Calculated properties

Q: What does optB88-vdW//rev-vdW-DF2 give for CHCHCCHCHCHCO* dissociation to CHCHCCHCHCHC* + O* at the (100) surface of rhodium (remark: the same calculation in rev-vdW-DF2 missed its lab check)?
A: The activation barrier from the adsorbed reactant is 1.47 eV.

Task: estimate the r²SCAN+rVV10//rev-vdW-DF2 result for the reaction CH3OH* → CH2OH* + H* on Ru(0001) precovered with 5.9 Cl per nm² (1.02 nm² cell) (remark: the same calculation in rev-vdW-DF2 missed its lab check on clean surfaces' barriers).
Answer: activation barrier from the adsorbed reactant 0.94 eV, reverse activation barrier from the separately adsorbed products 0.71 eV and energy of the transition state less that on the clean surface, both relative to the gas 0.14 eV

Task: estimate the RPBE//rev-vdW-DF2 result for SiH3Cl* scission to SiH2Cl* + H* on Si-terminated IrSi (011) (axis convention b < a < c) precovered by 5.1 F nm⁻² (1.57 nm² cell) (remark: it may split as it lands; the reactant is unbound in this method, so this means little).
Answer: activation barrier from the adsorbed reactant 0.18 eV

Q: What does rev-vdW-DF2 give for the surface reaction MoOBr(a) → MoBr(a) + O(a) on the Si termination of hexagonal MoSi2(10-11) (remark: this method missed its lab check)?
A: The activation barrier from the adsorbed reactant is 0.42 eV.

Q: What does r²SCAN+rVV10//rev-vdW-DF2 give for bond cleavage in SiF2N(CH3)2* to yield N(CH3)2* and SiF2* on the Si-terminated HfSi(210) slab (bulk cell with b < c < a) (remark: the same calculation in rev-vdW-DF2 missed its lab check)?
A: The activation barrier from the adsorbed reactant is 0.86 eV.

Q: What does rev-vdW-DF2 give for the reaction HCOOH* → CHOH* + O* on Ir(111) precovered with 2.9 CH2CHCH2 per nm² (1.03 nm² cell) (remark: this method missed its lab check on clean surfaces' barriers)?
A: The activation barrier from the adsorbed reactant is 0.92 eV, the reverse activation barrier from the separately adsorbed products is 0.72 eV and the energy of the transition state less that on the clean surface, both relative to the gas is 0.12 eV.

Q: What does r²SCAN+rVV10//rev-vdW-DF2 give for HCOOH* → HCOO* + H* on Mo(110) already carrying 7.1 × 10¹⁴ CO/cm² (1.12 nm² cell) (remark: the same calculation in rev-vdW-DF2 missed its lab check on clean surfaces' barriers; the layer rearranges into a higher form than its reference, and a lower one may exist)?
A: The activation barrier from the adsorbed reactant is 0.77 eV, the reverse activation barrier from the separately adsorbed products is 1.66 eV and the energy of the transition state less that on the clean surface, both relative to the gas is 0.36 eV.

Task: estimate the RPBE//rev-vdW-DF2 result for the reaction AlI* → Al* + I* on Al-terminated D023-ZrAl3(110).
Answer: activation barrier from the adsorbed reactant 0.25 eV and energy of the transition state relative to the gas-phase reactant -1.44 eV

Task: estimate the optB88-vdW//rev-vdW-DF2 result for the reaction Ni(CH2CHCH2)(CH2CHCH)* → Ni(CH2CHCH2)* + CH2CHCH* on Al-terminated Ni2Al3(10-11) (remark: the same calculation in rev-vdW-DF2 missed its lab check; the saddle has no imaginary mode on a rigid slab; the barrier may be far too high, as the path may not begin at the reactant's lowest pose).
Answer: activation barrier from the adsorbed reactant 0.38 eV

Q: What does rev-vdW-DF2 give for the reaction CH2NCCH* → CHCN* + CH2* on Al/Cu-terminated η2-CuAl(001) (axes b < c < a) (remark: this method missed its lab check)?
A: The activation barrier from the adsorbed reactant is 1.36 eV and the energy of the transition state relative to the gas-phase reactant is -2.14 eV.

Q: What does optB88-vdW//rev-vdW-DF2 give for SiCl3N(CH3)2* dissociation into N(CH3)2* and SiCl3* on the Co/Si-terminated CoSi2(110) surface (remark: the same calculation in rev-vdW-DF2 missed its lab check; DFT didn't follow the whole path)?
A: The activation barrier from the adsorbed reactant is 0.63 eV and the energy of the transition state relative to the gas-phase reactant is -0.22 eV.

Task: estimate the optB88-vdW//rev-vdW-DF2 result for the reaction Al(N(CH3)2)3* → Al(N(CH3)2)2* + N(CH3)2* on Al/Ni-terminated NiAl(110) precovered with 4.3 N(CH3)2 per nm² (1.64 nm² cell) (remark: the same calculation in rev-vdW-DF2 missed its lab check on clean surfaces' barriers; the barrier may be far too high, as the path may not begin at the reactant's lowest pose; the saddle has no imaginary mode on a rigid slab; the layer rearranges into a higher form than its reference, and a lower one may exist; the search may have missed a lower arrangement of the layer).
Answer: activation barrier from the adsorbed reactant 2.38 eV and energy of the transition state relative to the gas-phase reactant 1.49 eV